## amorphous InZnO_x (In/Zn = 2/1), Zn atom (neighbours O at 1.97, 1.98 and 2.01 Å; H at 1.78 Å; nearest metal Zn at 3.00 Å; 1.78 Å from the defect) at an O vacancy with one H 2.7 Å away (charge -1; as H on metal; the missing O was bonded to 3 In and 1 Zn; the metals nearest to the vacant site are In at 1.5 Å, In at 2.1 Å, Zn at 2.2 Å, In at 2.4 Å and In at 3.7 Å)
r2SCAN ΔSCF results
remark: not checked against measurements; a learned potential made the glass; it may ionize in a larger cell; metals trap two of the electrons, and in HSE06 such forms are almost never as stable as charge +1; without the cell's charged background, about 0.2 eV higher per unit of positive charge
Zn 2p BE shift vs. mean Zn BE of the defect-free film: 0.25 eV

## amorphous mixed oxide of indium, gallium and zinc in the atomic proportions 2:1:1, Zn atom (neighbours O at 1.94, 2.06 and 2.13 Å; H at 1.61 Å; nearest metal Zn at 2.83 Å; 1.61 Å from the defect) at an O vacancy with one H 2.1 Å away (charge -1; as H on metal; the missing O was bonded to 2 Ga and 1 Zn; the metals nearest to the vacant site are Ga at 1.6 Å, Zn at 1.9 Å, Ga at 1.9 Å, Ga at 2.7 Å and Zn at 3.4 Å)
LAK ΔSCF on r2SCAN geometries results
remark: not checked against measurements; a learned potential made the glass; it may ionize in a larger cell; metals trap two of the electrons, and in HSE06 such forms are almost never as stable as charge +1; without the cell's charged background, about 0.2 eV higher per unit of positive charge
Zn 2p BE shift vs. mean Zn BE of the defect-free film: 0.44 eV

## amorphous GaZnO_x (Ga/Zn = 1/2), Zn atom (with a share of the trapped electrons; neighbours O at 2.02, 2.07 and 2.17 Å; nearest metal Zn at 2.40 Å; 3.74 Å from the defect) at interstitial H (charge -1; as a hydroxyl; nearest metals Ga at 2.4 Å, Ga at 2.5 Å, Zn at 2.8 Å, Ga at 2.8 Å and Zn at 3.3 Å)
LAK ΔSCF on r2SCAN geometries results
remark: not checked against measurements; a learned potential made the glass; it may ionize in a larger cell; metals trap two of the electrons, and in HSE06 such forms are almost never as stable as charge +1; includes a lasting rearrangement of the glass; without the cell's charged background, about 0.2 eV higher per unit of positive charge
Zn 2p BE shift vs. mean Zn BE of the defect-free film: -0.55 eV

## amorphous HfO2 film on amorphous InGaZn4O7, Zn atom (bonded to 3 O at 1.95 to 2.00 Å; 2.2 Å from the defect's centre; 1.5 Å into the amorphous InGaZn4O7 from the interface) at an O vacancy with added 2 H (charge +4; 0.5 Å into the amorphous InGaZn4O7 from the interface) in a stack
PBEsol ΔSCF on HSE06 geometries results
remark: atoms' shifts narrowly missed their lab check; one small model of the interface; includes a wider rearrangement of the stack; an unsure alignment; atoms move off their sites; the passivant doesn't stay bonded at the defect; the defect has rebonded away from its first site
ΔBE (Zn 2p, same atom, with defect minus without): 0.69 eV
Zn 2p core-level shift in the initial-state approximation, with respect to the same atom in the absence of the defect: 0.70 eV
Zn 2p ΔBE, final-state part (with defect minus without, same atom): -0.01 eV

## amorphous Al2O3 film on amorphous InGaZnO4, Zn atom (bonded to 3 O at 1.83 to 2.08 Å and 1 N at 2.02 Å; bonded to the added N; 0.2 Å into the amorphous InGaZnO4 from the interface) at N on O's site with added H (charge 0; 0.7 Å into the amorphous InGaZnO4 from the interface) in a stack
HSE06 ΔSCF results
remark: atoms' shifts narrowly missed their lab check; one small model of the interface; includes a wider rearrangement of the stack
Zn 2p BE shift (reference: mean peak position inside the amorphous InGaZnO4, defect absent): 0.07 eV

## amorphous HfO2 film on amorphous In3GaZn2O8, Zn atom (bonded to 3 O at 2.01 to 2.15 Å and 1 In at 2.65 Å; 1.7 Å from the defect's centre; 0.1 Å into the amorphous In3GaZn2O8 from the interface) at an O vacancy (charge 0; 0.4 Å into the amorphous HfO2 from the interface) in a stack
r2SCAN ΔSCF on HSE06 geometries results
remark: atoms' shifts narrowly missed their lab check; one small model of the interface
Zn 2p BE shift (reference: mean peak position inside the amorphous In3GaZn2O8, defect absent): -0.07 eV

## amorphous SiO2 film on amorphous InGaZnO4, Zn atom (bonded to 3 O at 1.86 to 2.25 Å, 1 Zn at 2.59 Å and 1 Ga at 2.79 Å; 1.7 Å from the defect's centre; 0.8 Å into the amorphous InGaZnO4 from the interface) at an O vacancy (charge 0; 2.2 Å into the amorphous InGaZnO4 from the interface) in a stack
r2SCAN ΔSCF on HSE06 geometries results
remark: atoms' shifts narrowly missed their lab check; one small model of the interface
ΔBE (Zn 2p, same atom, with defect minus without): 0.38 eV

## amorphous InZnO_x (In/Zn = 1/3), nearest metal to an H on metal at an O vacancy holding one H (charge -1; with two electrons trapped on metals)
HSE06 ΔSCF on r2SCAN geometries results
remark: not checked against measurements; a learned potential made the glass; without the cell's charged background, about 0.2 eV higher per unit of positive charge; most sites may ionize in a larger cell; some sites aren't minima in HSE06; some sites include a lasting rearrangement of the glass; most sites are probably less stable than at charge +1
Zn 2p ⟨ΔEb⟩ over 23 Zn sites (zero at the mean Zn binding energy of the film without defects): 0.04 eV
minimum Zn 2p core-level shift (CLS) across 23 Zn sites, referenced to the mean Zn binding energy in the defect-free film: -0.38 eV
Zn 2p chemical shift with respect to the average Zn 2p binding energy in the defect-free film, highest of 23 sites where that atom is zinc: 0.62 eV

## zinc-blende ZnS [F-43m, No. 216], Ge(Zn) defect, charge 0, atom: Zn with 4 S at 2.32 to 2.33 Å, 3.9 Å from the defect
HSE06 ΔSCF on r2SCAN geometries results
remark: such values missed their lab check, which had only other elements
Zn 2p BE shift vs. pristine crystal: -0.01 eV

## amorphous GaZnO_x (Ga/Zn = 1/1), Zn atom (with a share of the trapped electrons; neighbours O at 2.05, 2.14 and 2.26 Å; nearest metal Zn at 2.42 Å; 4.21 Å from the defect) at an O vacancy holding one H (charge -1; as H on metal; the missing O was bonded to 1 Ga and 2 Zn; nearest metals Ga at 1.7 Å, Zn at 2.0 Å, Zn at 2.3 Å, Zn at 2.8 Å and Ga at 3.6 Å)
LAK ΔSCF on r2SCAN geometries results
remark: not checked against measurements; a learned potential made the glass; it may ionize in a larger cell; metals trap two of the electrons; without the cell's charged background, about 0.2 eV higher per unit of positive charge
Zn 2p BE shift vs. mean Zn BE of the defect-free film: -0.20 eV

## w-AlN, Zn(Al)–Va(N) complex, charge +2, atom: Zn with 3 N at 1.93 to 1.94 Å, part of the defect
r2SCAN ΔSCF results
remark: such values missed their lab check, which had only other elements
Zn 2p BE shift referenced to the zinc-on-aluminum defect with charge -1: 2.30 eV
initial-state contribution to the Zn 2p core-level shift relative to substitutional Zn on the Al site in charge state -1: 2.47 eV
final-state contribution to the Zn 2p core-level shift relative to Zn on the Al site in charge state -1: -0.17 eV

## amorphous Ga-Zn oxide (Ga:Zn = 2:1), Zn atom (with a share of the trapped electrons; neighbours O at 1.99, 2.03 and 2.10 Å; nearest metal Ga at 2.46 Å; 1.85 Å from the defect) at an O vacancy with one H 2.2 Å away (charge -1; as H on metal; the missing O was bonded to 2 Ga and 1 Zn; the metals nearest to the vacant site are Ga at 1.2 Å, Zn at 1.9 Å, Ga at 2.4 Å, Ga at 2.7 Å and Zn at 3.1 Å)
r2SCAN ΔSCF results
remark: not checked against measurements; a learned potential made the glass; metals trap two of the electrons; without the cell's charged background, about 0.2 eV higher per unit of positive charge
Zn 2p BE shift vs. mean Zn BE of the defect-free film: 0.03 eV

## amorphous mixed oxide of indium, gallium and zinc in the atomic proportions 4:1:1, metal atom (of those within 4 Å) whose 1s level changes most at an O vacancy (charge +2)
LAK ΔSCF on r2SCAN geometries results
remark: not checked against measurements; a learned potential made the glass; without the cell's charged background, about 0.2 eV higher per unit of positive charge; some sites include a lasting rearrangement of the glass
Zn 2p ⟨ΔEb⟩ over 7 Zn sites (zero at the mean Zn binding energy of the film without defects): 0.24 eV
minimum Zn 2p core-level shift (CLS) across 7 Zn sites, referenced to the mean Zn binding energy in the defect-free film: -0.09 eV
Zn 2p chemical shift with respect to the average Zn 2p binding energy in the defect-free film, highest of 7 sites where that atom is zinc: 0.56 eV

## amorphous In-Zn oxide (In:Zn = 1:5), Zn atom (neighbours O at 1.97, 1.98 and 2.01 Å; H at 1.64 Å; nearest metal Zn at 2.93 Å; 1.64 Å from the defect) at an O vacancy holding one H (charge -1; as H on metal; the missing O was bonded to 2 In and 2 Zn; nearest metals Zn at 1.8 Å, Zn at 2.0 Å, In at 2.3 Å, In at 2.7 Å and Zn at 3.4 Å)
LAK ΔSCF on r2SCAN geometries results
remark: not checked against measurements; a learned potential made the glass; it may ionize in a larger cell; metals trap two of the electrons, and in HSE06 such forms are almost never as stable as charge +1; without the cell's charged background, about 0.2 eV higher per unit of positive charge
Zn 2p BE shift vs. mean Zn BE of the defect-free film: 0.05 eV

## amorphous mixed oxide of indium, gallium and zinc in the atomic proportions 1:3:6, Zn atom (with a share of the trapped electrons; neighbours O at 1.90, 1.99 and 2.07 Å; nearest metal Ga at 2.38 Å; 4.61 Å from the defect) at an O vacancy holding one H (charge -1; as H on metal; the missing O was bonded to 2 Ga and 1 Zn; nearest metals Ga at 1.7 Å, Zn at 1.9 Å, Ga at 2.5 Å, Zn at 3.2 Å and Ga at 3.3 Å)
HSE06 ΔSCF on r2SCAN geometries results
remark: not checked against measurements; a learned potential made the glass; it may ionize in a larger cell; metals trap two of the electrons, and in HSE06 such forms are almost never as stable as charge +1; without the cell's charged background, about 0.2 eV higher per unit of positive charge
Zn 2p BE shift vs. mean Zn BE of the defect-free film: -0.71 eV

## glassy InGaZnO4, Zn atom (neighbours O at 1.93, 1.94 and 1.94 Å; H at 1.66 Å; nearest metal Zn at 2.80 Å; 1.66 Å from the defect) at an O vacancy with one H 2.4 Å away (charge -1; as H on metal; the missing O was bonded to 3 In and 1 Ga; the metals nearest to the vacant site are Ga at 1.4 Å, In at 1.9 Å, In at 2.1 Å, In at 2.5 Å and Ga at 3.4 Å)
LAK ΔSCF on r2SCAN geometries results
remark: not checked against measurements; a learned potential made the glass; it may ionize in a larger cell; metals trap two of the electrons, and in HSE06 such forms are almost never as stable as charge +1; without the cell's charged background, about 0.2 eV higher per unit of positive charge
Zn 2p BE shift vs. mean Zn BE of the defect-free film: -0.18 eV

## amorphous InZnO_x (In/Zn = 1/2), Zn atom (with a share of the trapped electrons; neighbours O at 1.92, 1.98 and 2.34 Å; nearest metal Zn at 2.51 Å; 1.62 Å from the defect) at an O vacancy (charge 0; the missing O was bonded to 2 In and 2 Zn; nearest metals Zn at 1.5 Å, Zn at 1.6 Å, In at 2.3 Å, In at 2.6 Å and Zn at 2.9 Å)
HSE06 ΔSCF on r2SCAN geometries results
remark: not checked against measurements; a learned potential made the glass
Zn 2p BE shift vs. mean Zn BE of the defect-free film: 0.05 eV

## amorphous mixed oxide of indium, gallium and zinc in the atomic proportions 1:2:1, Zn atom (with a share of the trapped electrons; neighbours O at 1.97, 2.02 and 2.22 Å; nearest metal Ga at 2.44 Å; 2.02 Å from the defect) at an O vacancy with one H 2.4 Å away (charge -1; as H on metal; the missing O was bonded to 3 Ga; the metals nearest to the vacant site are Ga at 1.4 Å, Zn at 2.0 Å, Ga at 2.3 Å, Zn at 3.0 Å and Ga at 3.2 Å)
LAK ΔSCF on r2SCAN geometries results
remark: not checked against measurements; a learned potential made the glass; metals trap two of the electrons, and in HSE06 such forms are almost never as stable as charge +1; without the cell's charged background, about 0.2 eV higher per unit of positive charge
Zn 2p BE shift vs. mean Zn BE of the defect-free film: 0.08 eV

## amorphous mixed oxide of indium, gallium and zinc in the atomic proportions 3:1:1, Zn atom (with a share of the trapped electrons; neighbours O at 1.98, 2.02 and 2.06 Å; nearest metal In at 2.55 Å; 1.66 Å from the defect) at an O vacancy holding one H (charge -1; as H on metal; the missing O was bonded to 2 In and 2 Zn; nearest metals Zn at 1.7 Å, In at 1.9 Å, Zn at 2.2 Å, In at 2.4 Å and Zn at 3.3 Å)
LAK ΔSCF on r2SCAN geometries results
remark: not checked against measurements; a learned potential made the glass; it may ionize in a larger cell; metals trap two of the electrons, and in HSE06 such forms are almost never as stable as charge +1; without the cell's charged background, about 0.2 eV higher per unit of positive charge
Zn 2p BE shift vs. mean Zn BE of the defect-free film: -0.17 eV

## amorphous mixed oxide of indium, gallium and zinc in the atomic proportions 3:2:1, Zn atom (neighbours O at 1.93, 1.97 and 2.03 Å; H at 1.64 Å; nearest metal Zn at 3.12 Å; 1.64 Å from the defect) at an O vacancy holding one H (charge +1; as H on metal; the missing O was bonded to 1 In, 1 Ga and 1 Zn; nearest metals Ga at 1.8 Å, Zn at 1.9 Å, In at 2.3 Å, Ga at 3.2 Å and Ga at 3.5 Å)
r2SCAN ΔSCF results
remark: not checked against measurements; a learned potential made the glass; without the cell's charged background, about 0.2 eV higher per unit of positive charge
Zn 2p BE shift vs. mean Zn BE of the defect-free film: 0.48 eV

## amorphous In-Ga-Zn oxide (In:Ga:Zn = 5:1:3), Zn atom (neighbours O at 1.90, 1.94, 1.99 and 2.04 Å; nearest metal Zn at 3.08 Å; 2.09 Å from the defect) at an O vacancy (charge +2; the missing O was bonded to 3 In and 1 Zn; nearest metals Zn at 2.1 Å, In at 2.5 Å, In at 2.6 Å, In at 2.8 Å and Zn at 3.1 Å)
r2SCAN ΔSCF results
remark: not checked against measurements; a learned potential made the glass; includes a lasting rearrangement of the glass; without the cell's charged background, about 0.2 eV higher per unit of positive charge
Zn 2p BE shift vs. mean Zn BE of the defect-free film: -0.60 eV

## amorphous mixed oxide of indium, gallium and zinc in the atomic proportions 1:4:1, Zn atom (neighbours O at 1.94, 2.01 and 2.03 Å; H at 1.62 Å; nearest metal Ga at 2.92 Å; 1.57 Å from the defect) at an O vacancy holding one H (charge +1; as H on metal; the missing O was bonded to 2 Ga and 1 Zn; nearest metals Zn at 1.6 Å, Ga at 1.7 Å, Ga at 3.1 Å, Ga at 3.1 Å and Ga at 3.3 Å)
HSE06 ΔSCF on r2SCAN geometries results
remark: not checked against measurements; a learned potential made the glass; without the cell's charged background, about 0.2 eV higher per unit of positive charge
Zn 2p BE shift vs. mean Zn BE of the defect-free film: 0.22 eV

## amorphous mixed oxide of indium, gallium and zinc in the atomic proportions 1:1:2, Zn atom (neighbours O at 1.90, 1.95 and 1.96 Å; H at 1.71 Å; nearest metal Ga at 2.85 Å; 1.71 Å from the defect) at interstitial H (charge -1; as H on metal; nearest metals Zn at 1.7 Å, Ga at 1.7 Å, Zn at 2.6 Å, Ga at 3.2 Å and In at 3.3 Å)
LAK ΔSCF on r2SCAN geometries results
remark: not checked against measurements; a learned potential made the glass; usually not the lowest form at this charge; includes a lasting rearrangement of the glass; without the cell's charged background, about 0.2 eV higher per unit of positive charge
Zn 2p BE shift vs. mean Zn BE of the defect-free film: -0.25 eV

## amorphous mixed oxide of indium, gallium and zinc in the atomic proportions 2:1:2, Zn atom (with a share of the trapped electrons; neighbours O at 1.91, 2.03, 2.18 and 2.34 Å; nearest metal Zn at 2.44 Å; 2.59 Å from the defect) at interstitial H (charge -1; as a hydroxyl; nearest metals Zn at 2.6 Å, In at 2.6 Å, In at 2.9 Å, In at 2.9 Å and In at 3.0 Å)
LAK ΔSCF on r2SCAN geometries results
remark: not checked against measurements; a learned potential made the glass; it may ionize in a larger cell; metals trap two of the electrons, and in HSE06 such forms are almost never as stable as charge +1; without the cell's charged background, about 0.2 eV higher per unit of positive charge
Zn 2p BE shift vs. mean Zn BE of the defect-free film: -0.78 eV

## ZB GaAs, B(Ga)–Zn(Ga) complex, charge -1, atom: Zn with 4 As at 2.44 to 2.47 Å, part of the defect
HSE06 ΔSCF on r2SCAN geometries results
remark: such values missed their lab check, which had only other elements; one k-point can split like atoms by about 0.3 eV
Zn 2p BE shift referenced to the zinc-on-gallium defect with charge -1: 0.03 eV

## amorphous GaZnO_x (Ga/Zn = 1/5), Zn atom (with a share of the trapped electrons; neighbours O at 2.05, 2.08, 2.18 and 2.42 Å; nearest metal Zn at 2.65 Å; 1.62 Å from the defect) at an O vacancy with one H 2.4 Å away (charge -1; as H on metal; the missing O was bonded to 4 Zn; the metals nearest to the vacant site are Zn at 1.6 Å, Zn at 1.6 Å, Zn at 1.8 Å, Zn at 2.3 Å and Zn at 3.2 Å)
LAK ΔSCF on r2SCAN geometries results
remark: not checked against measurements; a learned potential made the glass; the structure isn't a minimum in HSE06; it may ionize in a larger cell; metals trap two of the electrons, and in HSE06 such forms are almost never as stable as charge +1; without the cell's charged background, about 0.2 eV higher per unit of positive charge
Zn 2p BE shift vs. mean Zn BE of the defect-free film: -0.13 eV

## amorphous Al2O3 film on amorphous InGaZn4O7, Zn atom (bonded to 3 O at 1.94 to 2.05 Å and 1 N at 2.21 Å; bonded to the added N; 0.3 Å into the amorphous InGaZn4O7 from the interface) at an O vacancy with 2 N in place of 2 O beside it (charge +5; spin moment 1 μB; 0.9 Å into the amorphous Al2O3 from the interface) in a stack
r2SCAN ΔSCF on HSE06 geometries results
remark: atoms' shifts narrowly missed their lab check; one small model of the interface; the mean of any spin-split line; includes a wider rearrangement of the stack; atoms move off their sites
ΔBE (Zn 2p, same atom, with defect minus without): 1.38 eV